| Formula | Space group | Functional | Result |
|---|---|---|---|
| NaU₂Se₆ | Immm, No. 71 | r²SCAN+rVV10 | average partial charge on sodium by Bader partitioning 0.88 e; average partial charge on uranium by Bader partitioning 1.97 e; average partial charge on selenium by Bader partitioning -0.80 e |
| terbium diantimonide | Cmce, No. 64 | r²SCAN+rVV10 | average partial charge on terbium by Bader partitioning 1.56 e; average partial charge on antimony by Bader partitioning -0.78 e |
| CuMnCrS₄ | Imma, No. 74 | r²SCAN | average partial charge on copper by Bader partitioning 0.63 e; average partial charge on manganese by Bader partitioning 1.35 e; average partial charge on chromium by Bader partitioning 1.40 e; average partial charge on sulfur by Bader partitioning -0.84 e |
| Cd₄Be₃Si₃O₁₂S | P4̄3n, No. 218 | r²SCAN | average partial charge on cadmium by Bader partitioning 1.26 e; average partial charge on beryllium by Bader partitioning 1.77 e; average partial charge on silicon by Bader partitioning 3.32 e; average partial charge on oxygen by Bader partitioning -1.62 e; average partial charge on sulfur by Bader partitioning -0.90 e |
| Co₂(SeO₃)F₂ | Pnma, No. 62 | r²SCAN+U | average partial charge on cobalt by Bader partitioning 1.51 e; average partial charge on selenium by Bader partitioning 2.10 e; average partial charge on oxygen by Bader partitioning -1.17 e; average partial charge on fluorine by Bader partitioning -0.80 e |
| TiNb₆V | Cmmm, No. 65 | r²SCAN | average partial charge on titanium by Bader partitioning 0.88 e; average partial charge on niobium by Bader partitioning -0.17 e; average partial charge on vanadium by Bader partitioning 0.13 e |
| La₂NiPdC | P4/mmm, No. 123 | r²SCAN | average partial charge on lanthanum by Bader partitioning 1.50 e; average partial charge on nickel by Bader partitioning -0.21 e; average partial charge on palladium by Bader partitioning -1.33 e; average partial charge on carbon by Bader partitioning -1.47 e |
| mercurous nitrate | P2₁, No. 4 | r²SCAN+rVV10 | average partial charge on mercury by Bader partitioning 0.72 e; average partial charge on nitrogen by Bader partitioning 0.89 e; average partial charge on oxygen by Bader partitioning -0.54 e |